DFT results

| crystal | space group | method | reflectance trough wavelength [nm] | reflectance R(λ$_{dip}$) [%] |
|---|---|---|---|---|
| Nd2ScSi2 | P4/mbm | DFT (r2SCAN) | 580 | 45 |